Relaxed structures from a DFT study of interstitial Ga near the interface of amorphous Al2O3 on amorphous InGaZn4O7

They can include metastable forms and reference structures, such as a clean host or a free molecule. Learned potentials proposed many of the starting structures, and made any amorphous part.

A periodic cell (Al52Ga12In11O155Zn44, charge +2, net moment 1 μB), relaxed in r2SCAN:
274
Lattice="11 0 0 0 11 0 0 0 25.5228" pbc="T T T"
Al 3.624 1.334 0.026
Zn 3.541 4.352 0.051
Zn 0.557 1.316 0.182
O 5.497 3.862 0.173
O 8.561 7.731 0.184
Al 10.679 4.552 0.354
Zn 2.249 6.946 0.38
Zn 5.093 8.636 0.411
Ga 6.649 0.483 0.519
Zn 10.513 7.875 0.451
O 7.006 9.713 0.59
In 7.569 5.809 0.682
O 3.206 8.823 0.788
Zn 8.613 2.316 1.395
O 2.984 5.572 1.436
O 6.02 7.191 1.447
O 3.936 1.88 1.681
O 10.42 1.563 1.81
O 6.875 1.372 2.11
O 7.755 3.986 2.061
O 10.84 4.453 2.149
O 0.877 7.587 2.091
In 7.75 8.445 2.135
In 5.698 3.189 2.253
Zn 4.452 6.511 2.361
Zn 1.344 5.679 2.566
O 8.71 6.602 2.582
Zn 2.358 8.892 2.604
Zn 10.685 10.893 2.733
Ga 3.051 0.96 3.025
O 9.547 9.355 2.962
O 1.664 10.687 2.997
Zn 0.33 2.756 3.166
O 4.872 4.871 3.296
Zn 10.485 7.671 3.506
In 8.955 4.805 3.625
O 3.802 7.916 3.593
O 6.972 9.62 3.646
Zn 6.323 0.637 3.835
O 2.158 2.42 3.812
O 4.4 10.982 3.797
O 5.473 2.511 4.367
O 1.952 5.465 4.431
Zn 5.257 9.001 4.369
In 3.442 3.846 4.63
Ga 8.667 10.042 4.601
O 10.209 3.37 4.717
O 10.301 0.193 4.761
Zn 5.772 5.751 4.771
O 0.947 8.418 4.824
O 9.96 6.341 5.035
Zn 2.607 7.296 5.023
Zn 1.08 10.379 5.033
O 7.696 0.489 5.328
O 7.582 5.008 5.262
O 6.392 7.395 5.471
Zn 4.308 0.553 5.669
In 0.381 4.846 5.732
O 8.926 8.69 5.845
Zn 9.445 1.611 5.881
Ga 8.158 6.878 5.867
O 2.433 0.256 6.122
In 6.463 3.261 6.146
O 4.663 4.683 6.053
O 5.102 9.782 6.168
O 1.834 3.594 6.645
In 10.794 8.01 6.562
O 3.269 7.743 6.776
Zn 1.512 1.673 6.937
Zn 6.668 10.841 6.863
O 5.407 1.501 7.002
O 8.222 2.503 7.138
Zn 5.306 8.108 7.073
Zn 2.832 9.63 7.319
O 0.587 6.196 7.403
O 10.725 1.507 7.586
O 0.832 9.434 7.596
O 8.732 6.869 7.704
Zn 4.691 5.144 7.918
O 6.255 4.067 8.2
Zn 2.34 6.844 8.176
O 5.638 6.798 8.407
Zn 4.236 1.27 8.514
Zn 9.723 2.904 8.52
Ga 1.972 3.864 8.49
O 6.866 9.818 8.459
Zn 0.078 10.872 8.606
Zn 7.019 2.373 8.74
Zn 7.328 5.647 8.76
O 3.826 10.394 8.817
O 2.572 2.17 8.913
Zn 10.25 5.762 8.888
In 8.357 8.53 9.033
O 3.129 5.157 9.072
O 8.803 4.504 9.343
O 0.406 4.054 9.409
O 9.556 10.124 9.683
O 2.432 7.731 9.835
O 5.693 1.481 9.9
Zn 5.739 10.376 10.004
O 8.597 2.084 10.084
O 10.45 7.157 10.228
Zn 5.553 7.343 10.23
O 1.116 0.032 10.294
O 7.542 7.138 10.356
In 2.813 9.696 10.529
Ga 8.549 0.368 10.688
In 2.157 1.763 10.969
Ga 1.099 7.296 10.978
O 4.776 8.961 11.004
Ga 8.414 3.746 11.079
Zn 3.519 5.176 11.067
Zn 0.359 4.428 11.349
Ga 5.425 2.529 11.368
O 6.609 3.963 11.416
Zn 10.795 9.934 11.372
O 7.163 10.457 11.379
O 3.734 3.279 11.578
O 3.511 0.361 11.726
Zn 8.962 6.976 11.681
O 4.91 6.298 11.812
O 9.581 4.998 11.857
O 1.714 5.793 12.005
O 1.257 8.795 12.035
O 0.661 2.665 12.129
O 9.649 0.304 12.221
Zn 4.799 8.161 12.672
O 9.44 8.616 12.656
Zn 6.345 5.376 12.8
O 8.517 2.724 12.932
Ga 10.162 1.885 13.026
Zn 8.08 9.929 12.995
O 5.653 1.637 13.103
Al 4.108 0.61 13.335
O 7.957 6.294 13.621
Zn 0.034 8.547 13.686
Zn 9.482 5.167 13.816
Al 1.986 6.064 13.813
Zn 4.276 3.315 13.972
O 3.176 7.476 14.007
Ga 7.125 2.408 14.094
Zn 1.486 2.752 14.134
O 3.129 1.747 14.159
O 4.204 10.059 14.235
O 2.721 4.52 14.31
O 5.994 8.174 14.292
O 10.696 3.941 14.441
O 6.196 4.027 14.372
O 0.424 6.744 14.374
O 0.075 1.35 14.466
O 7.195 10.454 14.633
O 1.209 9.731 14.701
Ga 4.842 6.65 14.757
Al 2.812 9.067 14.878
Al 7.554 7.34 15.01
Al 5.673 9.78 15.328
Al 0.32 0.032 15.527
O 7.777 1.818 15.753
O 8.931 7.837 15.934
O 9.699 10.395 15.937
Al 8.089 0.102 15.997
Al 5.965 4.586 16.137
O 6.573 6.362 16.107
O 4.584 3.201 16.156
Al 10.803 3.806 16.16
Al 2.913 4.331 16.226
O 4.337 5.59 16.168
Al 0.39 6.676 16.177
O 1.501 3.187 16.301
O 1.963 5.963 16.352
O 3.204 8.672 16.505
O 5.324 0.146 16.564
O 10.214 5.46 16.695
O 6.287 8.861 16.74
O 0.918 0.482 17.037
O 7.511 4.167 16.961
O 0.392 8.238 17.039
Al 9.757 8.949 16.981
Al 4.832 1.753 17.144
O 9.85 2.902 17.259
Al 7.999 2.494 17.51
Al 1.611 1.927 17.587
Al 8.701 5.301 17.649
Al 3.4 6.242 17.662
O 7.72 10.96 17.741
Al 6.369 7.423 17.848
Al 2.002 8.731 17.791
O 3.29 1.496 17.972
Al 6.07 10.205 18.028
O 3.127 4.518 18.066
O 6.185 2.365 18.176
O 5.002 6.467 18.493
O 7.762 6.527 18.502
O 2.443 7.276 18.664
O 9.508 9.414 18.675
O 2.228 10.048 18.894
O 1.079 2.855 18.986
O 8.795 1.858 19.074
O 5.953 8.767 19.115
Al 10.207 3.021 19.16
O 9.198 4.542 19.194
Al 8.956 0.102 19.264
Al 3.353 0.342 19.326
O 5.124 0.137 19.351
Al 5.774 3.037 19.747
Al 2.518 4.075 19.666
O 6.468 4.64 20.08
O 1.117 5.29 20.056
Al 5.193 5.86 20.149
Al 9.993 8.492 20.088
O 3.981 2.989 20.181
Al 8.152 5.595 20.201
O 0.713 8.391 20.199
O 10.679 0.24 20.283
Al 1.972 6.976 20.363
O 9.261 7.002 20.459
Al 1.183 10.128 20.467
Al 5.027 8.583 20.615
O 7.776 10.75 20.569
O 3.565 5.498 20.657
O 2.455 0.403 20.847
Al 6.141 0.288 20.922
O 10.505 3.013 20.986
O 3.301 8.29 21.009
O 5.998 2.026 21.177
O 5.859 7.101 21.22
Al 0.504 4.394 21.432
Al 10.751 1.409 21.704
O 9.531 9.164 21.672
O 5.295 9.934 21.681
Al 4.372 2.553 21.905
O 2.124 3.775 21.996
O 8.361 5.536 22.048
O 1.817 6.61 22.156
Al 9.015 7.287 22.209
Al 8.42 10.452 22.255
O 0.945 10.058 22.398
O 9.233 1.1 22.537
Al 3.264 5.296 22.523
Al 2.358 0.294 22.631
O 4.003 1.089 22.803
O 4.716 4.047 22.828
Al 2.97 8.031 22.782
O 6.838 0.281 22.991
O 1.077 1.599 22.956
O 10.753 4.815 22.986
O 7.62 7.93 23.02
Al 5.97 7.189 23.122
O 4.204 6.783 23.178
O 10.426 7.472 23.296
O 7.539 3.358 23.406
Al 8.933 4.565 23.369
Al 10.618 9.286 23.409
Al 5.069 10.511 23.416
O 3.258 9.805 23.507
Al 7.892 1.638 23.55
Al 0.803 6.331 23.68
Al 1.635 3.244 23.757
O 8.969 9.926 23.924
Al 6.035 4.197 24.025
O 2.261 5.051 24.086
O 5.744 8.832 24.12
O 6.545 5.855 24.231
O 1.925 7.835 24.245
Al 7.702 8.869 24.576
O 3.03 2.711 24.717
Al 2.117 9.545 25.026
O 5.05 0.375 25.105
O 0.399 3.145 25.105
O 0.296 9.515 25.121
O 9.063 4.699 25.15
O 8.015 1.454 25.273
O 0.339 6.12 25.448
O 2.178 0.305 25.482

A periodic cell (Al52Ga12In11O155Zn44, charge +3), relaxed in r2SCAN:
274
Lattice="11 0 0 0 11 0 0 0 25.5228" pbc="T T T"
O 2.192 0.33 0.005
Al 3.634 1.361 0.038
Zn 3.578 4.391 0.057
Zn 0.563 1.337 0.188
O 5.529 3.904 0.175
O 8.571 7.75 0.199
Zn 2.298 6.934 0.329
Al 10.691 4.582 0.361
Zn 10.533 7.9 0.441
Zn 5.101 8.647 0.373
Ga 6.658 0.502 0.52
O 7.014 9.731 0.598
In 7.556 5.815 0.653
O 3.219 8.826 0.794
Zn 8.619 2.323 1.417
O 6.009 7.194 1.437
O 2.986 5.592 1.457
O 3.954 1.875 1.708
O 10.415 1.554 1.82
O 6.876 1.354 2.142
O 7.747 3.991 2.065
O 0.844 7.602 2.12
In 7.724 8.439 2.132
O 10.835 4.468 2.156
In 5.706 3.184 2.256
Zn 4.461 6.513 2.376
Zn 1.333 5.706 2.564
O 8.699 6.607 2.629
Zn 2.356 8.859 2.599
Zn 10.634 10.877 2.729
Ga 3.035 0.936 3.015
O 9.504 9.338 2.996
O 1.639 10.66 2.992
Zn 0.303 2.77 3.161
O 4.87 4.863 3.318
Zn 10.435 7.631 3.51
O 3.766 7.873 3.644
In 8.9 4.802 3.656
O 6.918 9.533 3.701
Zn 6.278 0.581 3.837
O 2.124 2.379 3.82
O 4.357 10.951 3.837
O 5.438 2.475 4.375
O 1.903 5.439 4.453
Zn 5.218 8.927 4.453
In 3.401 3.829 4.587
Ga 8.627 9.973 4.635
O 10.15 3.348 4.71
O 10.255 0.14 4.778
Zn 5.709 5.739 4.834
O 0.922 8.383 4.872
Zn 1.067 10.348 4.958
O 9.896 6.323 5.117
Zn 2.589 7.254 5.087
O 7.521 4.988 5.309
O 7.625 0.391 5.381
O 6.31 7.346 5.649
Zn 4.226 0.47 5.705
In 0.325 4.813 5.742
Zn 9.367 1.533 5.879
O 8.873 8.642 5.921
Ga 8.099 6.846 5.953
In 6.384 3.204 6.131
O 4.573 4.64 6.068
O 2.351 0.143 6.181
O 4.948 9.678 6.248
In 10.76 7.994 6.58
O 1.718 3.51 6.655
Zn 1.403 1.587 6.921
O 3.226 7.6 6.888
Zn 6.582 10.677 6.868
O 5.366 1.382 7.053
O 8.15 2.459 7.126
Zn 5.262 8.021 7.258
Zn 2.799 9.528 7.362
O 0.467 6.144 7.455
O 10.625 1.341 7.583
O 8.511 6.798 7.85
O 0.848 9.185 7.831
Zn 4.513 5.031 7.942
O 6.073 3.906 8.194
Zn 2.167 6.786 8.258
Zn 4.141 1.175 8.53
Zn 9.644 2.8 8.469
Ga 1.843 3.742 8.496
O 6.671 9.567 8.453
Zn 0.009 10.727 8.601
Zn 6.88 2.198 8.666
Zn 7.122 5.484 8.656
O 5.489 6.649 8.667
O 2.463 2.045 8.887
Zn 10.132 5.718 8.909
O 3.722 10.297 8.923
O 2.982 5.014 9.148
O 0.227 3.903 9.339
O 8.652 4.468 9.256
In 8.103 8.336 9.27
O 9.386 9.986 9.641
O 5.636 1.326 9.942
O 8.484 1.963 10.05
O 2.585 7.492 10.003
Zn 5.578 10.249 9.955
Zn 4.637 7.114 10.323
O 1.031 10.903 10.298
O 10.479 6.977 10.358
Ga 8.424 0.238 10.659
In 2.777 9.581 10.68
In 2.097 1.601 10.948
Ga 8.32 3.661 10.903
O 7.421 7.241 10.941
Ga 1.141 7.117 11.115
O 4.772 8.852 11.107
Zn 3.286 4.897 11.214
Zn 0.25 4.277 11.277
Zn 10.681 9.765 11.256
Ga 5.364 2.408 11.397
O 6.57 3.817 11.402
O 3.649 3.046 11.513
O 7.085 10.307 11.472
O 3.429 0.242 11.845
O 9.47 4.75 11.833
Zn 9.128 6.851 11.921
O 1.258 8.74 11.954
O 0.632 2.55 12.092
O 1.535 5.558 12.079
O 4.674 6.04 12.084
Zn 6.331 8.446 12.12
O 9.554 0.252 12.152
Zn 6.549 5.415 12.547
O 9.569 8.656 12.619
Ga 10.181 1.748 12.948
O 5.608 1.605 13.206
O 8.556 2.663 13.218
Zn 8.258 9.895 13.154
Al 4.015 0.438 13.455
Zn 0.217 8.693 13.643
O 8.073 6.123 13.658
Zn 9.302 4.621 13.806
Al 1.407 5.702 14.044
Ga 4.158 5.986 13.971
O 2.807 7.253 13.997
O 6.666 8.488 14.049
Ga 7.251 1.755 14.134
Zn 1.499 2.624 14.197
Zn 4.396 3.122 14.158
O 2.865 4.541 14.212
O 5.675 4.711 14.201
O 0.072 6.875 14.179
O 3.146 1.652 14.281
O 0.081 1.266 14.412
O 0.093 4.206 14.352
O 4.284 9.907 14.352
O 7.333 10.87 14.597
O 1.393 9.726 14.771
Al 2.91 8.785 14.908
Al 7.704 7.313 14.955
Al 5.874 9.815 15.209
Al 0.418 0.018 15.548
O 7.878 1.921 15.895
Al 10.897 6.917 15.946
O 9.122 7.908 15.866
Al 5.899 4.908 16.037
O 1.385 5.696 15.993
O 4.228 5.843 15.965
O 9.746 10.464 15.978
Al 8.188 0.229 16.182
O 1.675 3.179 16.213
O 4.703 3.352 16.174
Al 0.107 4.212 16.198
Al 2.958 4.455 16.192
O 6.719 6.533 16.171
O 5.458 0.279 16.499
O 9.937 5.593 16.54
O 3.183 8.325 16.586
O 6.402 8.993 16.668
O 7.417 4.283 16.849
O 0.374 8.292 17.018
Al 9.771 9.05 17.043
O 0.96 0.533 17.05
Al 4.96 1.871 17.162
O 10.065 3.16 17.164
Al 1.694 1.983 17.521
Al 8.102 2.742 17.508
Al 3.56 6.582 17.513
Al 8.547 5.431 17.578
Al 6.435 7.534 17.785
Al 1.936 8.697 17.84
O 7.768 10.92 17.838
O 3.377 1.557 17.919
O 3.103 4.818 17.924
Al 6.083 10.295 17.993
O 6.298 2.452 18.228
O 5.094 6.525 18.409
O 7.79 6.675 18.561
O 2.432 7.251 18.662
O 9.556 9.459 18.727
O 2.282 10.075 18.841
O 8.985 1.895 18.889
O 1.204 2.975 18.894
Al 10.322 3.142 19.039
O 5.889 8.845 19.038
O 9.099 4.551 19.082
O 5.157 0.224 19.317
Al 9.018 0.169 19.282
Al 3.384 0.393 19.272
Al 2.564 4.228 19.503
Al 5.801 3.143 19.758
O 3.994 3.14 20.09
O 6.49 4.744 20.085
O 1.15 5.316 20.056
Al 5.223 5.968 20.101
Al 10.041 8.512 20.112
Al 8.19 5.645 20.187
O 0.765 8.441 20.16
O 10.717 0.281 20.292
Al 2.027 6.993 20.364
Al 1.226 10.172 20.446
O 9.369 6.994 20.48
O 3.59 5.61 20.623
Al 5.032 8.682 20.59
O 7.814 10.882 20.581
O 2.489 0.453 20.803
Al 6.158 0.393 20.899
O 10.577 3.06 20.89
O 3.312 8.367 20.999
O 5.944 2.115 21.178
O 5.875 7.208 21.189
Al 0.597 4.39 21.428
Al 10.769 1.477 21.676
O 9.54 9.202 21.671
O 5.313 10.031 21.652
Al 4.271 2.659 21.856
O 2.219 3.787 22.041
O 8.388 5.563 22.045
O 1.843 6.645 22.153
Al 9.046 7.306 22.216
Al 8.445 10.518 22.255
O 0.986 10.079 22.382
O 9.266 1.172 22.546
Al 3.304 5.359 22.523
Al 2.376 0.343 22.602
O 3.988 1.173 22.785
O 4.729 4.115 22.812
Al 2.984 8.098 22.769
O 1.09 1.645 22.939
O 6.862 0.344 22.995
O 10.806 4.81 22.973
O 7.653 7.948 23.028
Al 5.989 7.245 23.098
O 4.224 6.854 23.162
O 10.452 7.504 23.299
O 7.563 3.399 23.41
Al 8.97 4.588 23.357
Al 10.643 9.325 23.4
Al 5.089 10.587 23.396
O 3.282 9.866 23.51
Al 7.915 1.685 23.567
Al 0.828 6.363 23.673
Al 1.659 3.284 23.782
O 8.988 9.967 23.921
Al 6.048 4.233 24.003
O 2.298 5.11 24.104
O 5.773 8.891 24.097
O 6.537 5.898 24.219
O 1.946 7.882 24.236
Al 7.726 8.899 24.573
O 3.04 2.75 24.756
Al 2.136 9.581 25.032
O 5.066 0.424 25.097
O 0.414 3.17 25.121
O 9.084 4.741 25.14
O 0.312 9.55 25.12
O 8.02 1.488 25.292
O 0.363 6.147 25.447

A periodic cell (Al52Ga12In11O155Zn44, charge +3), relaxed in r2SCAN:
274
Lattice="11 0 0 0 11 0 0 0 25.5228" pbc="T T T"
O 2.19 0.316 0.019
Al 3.631 1.352 0.043
Zn 3.587 4.389 0.044
Zn 0.57 1.336 0.202
O 5.54 3.903 0.157
O 8.564 7.736 0.188
Zn 2.293 6.928 0.319
Al 10.693 4.581 0.357
Zn 10.53 7.891 0.426
Zn 5.101 8.634 0.378
Ga 6.655 0.494 0.516
In 7.551 5.808 0.631
O 7.01 9.722 0.597
O 3.213 8.815 0.784
Zn 8.622 2.323 1.399
O 2.998 5.593 1.448
O 6.024 7.189 1.439
O 3.965 1.882 1.705
O 10.423 1.569 1.833
O 6.882 1.366 2.126
O 7.766 4.007 2.054
O 0.852 7.61 2.111
In 7.739 8.445 2.14
O 10.849 4.481 2.152
In 5.719 3.201 2.252
Zn 4.463 6.527 2.377
Zn 1.349 5.717 2.568
O 8.74 6.633 2.638
Zn 2.353 8.876 2.597
Zn 10.649 10.905 2.768
Ga 3.051 0.959 3.026
O 9.517 9.363 3.017
O 1.657 10.683 3.014
Zn 0.326 2.79 3.169
O 4.892 4.886 3.318
Zn 10.455 7.655 3.514
In 8.934 4.821 3.649
O 3.783 7.902 3.637
O 6.938 9.554 3.706
Zn 6.307 0.614 3.843
O 2.151 2.41 3.832
O 4.38 10.982 3.846
O 5.476 2.508 4.374
Zn 5.223 8.976 4.445
O 1.932 5.465 4.457
In 3.436 3.857 4.601
O 10.194 3.385 4.72
Ga 8.641 9.992 4.659
O 10.279 0.164 4.813
Zn 5.748 5.763 4.829
O 0.954 8.418 4.871
Zn 1.097 10.386 4.996
O 9.932 6.356 5.139
Zn 2.616 7.285 5.092
O 7.558 5.011 5.297
O 7.649 0.427 5.382
O 6.353 7.368 5.647
Zn 4.244 0.517 5.709
In 0.363 4.844 5.762
Zn 9.407 1.562 5.916
Ga 8.137 6.857 5.97
O 8.899 8.675 5.962
In 6.427 3.238 6.143
O 4.61 4.675 6.077
O 2.377 0.2 6.213
O 4.968 9.716 6.251
In 10.805 8.027 6.587
O 1.77 3.574 6.71
O 3.256 7.643 6.892
Zn 6.588 10.751 6.873
O 5.373 1.438 7.045
Zn 1.45 1.655 6.966
O 8.196 2.504 7.14
Zn 5.294 8.045 7.225
Zn 2.84 9.574 7.391
O 0.521 6.185 7.472
O 10.674 1.414 7.628
O 0.877 9.251 7.826
O 8.553 6.816 7.865
Zn 4.565 5.061 7.957
O 6.14 3.971 8.194
Zn 2.228 6.821 8.278
Zn 4.179 1.217 8.545
Zn 9.678 2.86 8.527
O 6.708 9.659 8.456
Ga 1.913 3.826 8.553
Zn 0.056 10.784 8.634
Zn 6.949 2.288 8.715
O 5.529 6.693 8.658
Zn 7.177 5.529 8.778
Zn 10.166 5.736 8.915
O 2.536 2.133 8.955
O 3.773 10.337 8.954
O 3.065 5.096 9.215
In 8.204 8.463 9.174
O 0.303 3.981 9.407
O 8.706 4.497 9.371
O 9.463 10.078 9.703
O 5.67 1.376 9.939
O 2.654 7.607 10.008
Zn 5.638 10.308 9.983
O 8.515 2.019 10.051
O 10.541 7.074 10.292
Zn 4.718 7.282 10.253
O 1.095 10.987 10.325
Ga 8.508 0.335 10.733
In 2.814 9.682 10.733
O 7.436 7.378 10.812
In 2.108 1.714 10.997
Ga 8.384 3.667 11.07
Ga 1.179 7.23 11.07
O 4.807 8.918 11.189
O 6.557 3.922 11.316
Zn 0.318 4.41 11.336
Ga 5.415 2.444 11.397
Zn 3.421 5.029 11.354
Zn 10.757 9.937 11.372
O 7.153 10.347 11.488
O 3.723 3.157 11.642
Zn 9.103 6.968 11.742
O 3.45 0.352 11.866
O 9.534 4.941 11.863
O 1.249 8.798 12.018
O 1.659 5.724 12.095
Zn 6.452 8.513 12.114
O 9.653 0.397 12.231
O 0.685 2.688 12.162
O 4.833 6.086 12.361
O 9.516 8.697 12.648
Zn 6.615 5.302 12.687
O 8.422 2.655 12.852
O 5.655 1.605 13.145
Ga 10.155 2.038 13.137
Zn 8.367 10.14 13.156
Al 4.117 0.549 13.454
O 8.01 6.318 13.624
Zn 0.101 8.579 13.688
Zn 9.598 5.255 13.821
O 2.911 7.481 13.947
Zn 4.316 3.287 13.987
Al 1.826 6.004 14.012
Ga 7.105 2.453 14.111
Zn 1.581 2.62 14.142
Ga 4.622 6.809 14.084
O 6.07 8.079 14.147
O 2.708 4.434 14.2
O 0.131 6.668 14.22
O 6.202 4.101 14.304
O 0.194 1.208 14.353
O 3.241 1.69 14.375
O 10.482 3.707 14.39
O 4.193 10.001 14.363
O 7.223 10.443 14.631
O 1.231 9.652 14.823
Al 2.827 8.967 14.944
Al 7.589 7.336 15.03
Al 5.712 9.759 15.298
Al 0.331 0.007 15.548
O 7.763 1.832 15.726
O 4.397 5.84 15.729
O 1.76 5.972 15.938
O 9.076 7.812 15.869
O 9.681 10.41 15.923
Al 8.074 0.134 16.012
Al 10.736 3.748 16.114
Al 2.885 4.421 16.085
Al 5.958 4.733 16.055
Al 0.122 6.723 16.062
O 1.477 3.22 16.212
O 4.608 3.352 16.156
O 6.818 6.347 16.225
O 5.355 0.168 16.538
O 10.095 5.391 16.585
O 3.186 8.383 16.567
O 6.389 8.873 16.674
O 7.443 4.123 16.942
O 0.883 0.518 17.049
Al 9.746 8.98 16.992
Al 4.84 1.819 17.072
O 0.349 8.207 17.051
O 9.841 2.816 17.232
Al 3.507 6.552 17.368
Al 1.615 1.971 17.512
Al 7.968 2.493 17.532
Al 8.566 5.337 17.57
O 7.728 0.016 17.746
O 3.105 4.788 17.814
Al 6.439 7.452 17.81
O 3.295 1.536 17.89
Al 1.915 8.668 17.865
Al 6.076 10.259 18.015
O 6.166 2.345 18.169
O 5.048 6.478 18.329
O 7.799 6.593 18.558
O 2.446 7.203 18.614
O 9.479 9.437 18.673
O 2.255 10.068 18.821
O 1.114 2.974 18.862
O 5.923 8.793 19.044
O 8.778 1.902 19.111
Al 10.21 3.058 19.11
O 9.189 4.562 19.099
O 5.109 0.148 19.335
Al 8.958 0.144 19.282
Al 3.353 0.381 19.258
Al 2.538 4.223 19.408
Al 5.751 3.095 19.707
O 3.942 3.124 20.035
O 6.474 4.691 20.022
O 1.163 5.288 20.04
Al 5.211 5.929 20.039
O 0.749 8.425 20.083
Al 10.016 8.504 20.068
Al 8.203 5.612 20.17
O 10.682 0.259 20.251
Al 2.044 6.96 20.331
Al 1.199 10.157 20.418
O 9.35 6.992 20.463
O 3.582 5.594 20.585
Al 5.027 8.651 20.579
O 7.75 10.785 20.561
O 2.448 0.454 20.782
Al 6.116 0.362 20.921
O 10.58 3.015 20.924
O 3.295 8.349 20.967
O 5.882 2.089 21.139
O 5.861 7.159 21.152
Al 0.621 4.348 21.409
O 9.545 9.189 21.646
Al 10.757 1.422 21.682
O 5.288 9.982 21.668
Al 4.205 2.661 21.824
O 2.243 3.741 22.041
O 8.394 5.539 22.028
O 1.839 6.63 22.126
Al 9.04 7.29 22.194
Al 8.41 10.469 22.235
O 0.964 10.068 22.343
O 9.239 1.119 22.517
Al 3.309 5.346 22.5
Al 2.361 0.328 22.583
Al 2.971 8.085 22.745
O 3.965 1.161 22.761
O 4.729 4.104 22.783
O 1.074 1.618 22.949
O 6.832 0.334 22.967
O 10.825 4.787 22.953
O 7.639 7.944 22.992
O 4.219 6.849 23.133
Al 5.982 7.226 23.07
Al 8.985 4.564 23.338
O 10.444 7.485 23.28
O 7.57 3.378 23.389
Al 10.627 9.309 23.376
Al 5.067 10.568 23.398
Al 7.906 1.658 23.547
O 3.259 9.856 23.497
Al 0.828 6.348 23.653
Al 1.656 3.27 23.783
O 8.966 9.941 23.902
Al 6.051 4.217 23.973
O 2.302 5.1 24.084
O 5.768 8.87 24.099
O 6.535 5.885 24.191
O 1.941 7.868 24.216
Al 7.707 8.877 24.564
O 3.04 2.74 24.757
Al 2.127 9.569 25.023
O 5.059 0.413 25.09
O 0.415 3.165 25.123
O 9.089 4.734 25.122
O 0.304 9.539 25.09
O 8.019 1.47 25.274
O 0.366 6.143 25.432
